First-principles data

Formula, Symmetry, Case, expt., Functional, Remark, Result
InGa2As3, #156, -, -, DFT (PBEsol), -, volume 24.7 Å^3/atom
TaSnS2, P63/mmc, "neutral S vacancy, 32-atom cell", -, DFT (r2SCAN), -, DOS within ~0.4 eV of E_F 0.304 states/eV per atom
layered α-lithium aluminum oxide, -, -, -, GW (G0W0 from PBE), -, calculated E_gap 9.26 eV
4H-SnS2, P63mc, "sheet, 2 layers", SnS2 (P-3m1): ionisation energy 6.54 eV, SCAN, -, ionization potential (IP) 7.05 eV
MnCoPtNi, Pmm2, "(110) surface, 8.5 Å film", -, SevenNet-l3i5 (machine-learned potential), -, specific surface energy 1.74 J m⁻²
Cd2SSe, P3m1, "(11-20) surface, 4.3 Å film", -, DFT (PBEsol), -, calculated E_gap 2.34 eV
Hf4ZrTi3S16, #164, -, -, rev-vdW-DF2, doubtful: it includes the strain energy of another functional's geometry, mixing energy relative to HfZrS4 and HfTiS4 in the P-3m1 structure 1.769 meV per atom
ReFe3, P63/mmc, "(0001) surface, 4.0 Å film", -, DFT (PBE), doubtful, work function 5.01 eV
delta-tungsten mononitride, -, -, "a = 2.893, c = 2.826 Å (hexagonal, WC type (Bh), possibly oxygen-containing)", DFT (PBEsol), -, cell parameter a 2.845 Å; cell parameter along the c axis 2.876 Å
HfGeTe4, #36, "(110) face, 11.5 Å thick", -, PET-MAD-S 1.6 (machine-learned potential), -, specific surface energy 0.63 J m⁻²
SrO, -, "(001) film, about 13 Å thick, with Cd for the outermost Sr", -, HSE03, -, calculated smallest valence-to-conduction band gap at the same k-point 2.004 eV
ordered Ga0.5Al0.5As, #156, "point defect Hg_Ga (site 3 of 3), 1 in every 9 substituted", -, DFT (r2SCAN), -, calculated energy separation between the highest filled and lowest empty states 0.000 eV